Calculations on a 5-layer stack of MoS2 in AbA BcB CaC AcA CaC stacking (sites lettered from the bottom, anions in capitals) with r²SCAN+rVV10 (remark: not checked against measurements) yield an EC(K) − E_vac,top of -4.495 eV, a contribution of layer 1 from the bottom to the conduction band minimum of 100 %, a contribution of layer 2 from the bottom to the conduction band minimum of 0.00 %, a contribution of layer 3 from the bottom to the conduction band minimum of 0.00 %, a contribution of layer 4 from the bottom to the conduction band minimum of 0.00 % and a contribution of layer 5 from the bottom to the conduction band minimum of 0.00 %.
With rev-vdW-DF2 with spin-orbit coupling, we obtain for a 5-layer stack of WS2 in AbA CaC AcA BaB AbA stacking (anion positions in capital letters, lowest atomic plane first) (remark: not checked against measurements) an E_CBM at wave vector 0.53 × ΓK w.r.t. the vacuum above the top surface of -4.337 eV, a contribution of layer 1 from the bottom to the conduction band minimum of 1 %, a contribution of layer 2 from the bottom to the conduction band minimum of 7 %, a contribution of layer 3 from the bottom to the conduction band minimum of 31 %, a contribution of layer 4 from the bottom to the conduction band minimum of 50 % and a contribution of layer 5 from the bottom to the conduction band minimum of 11 %.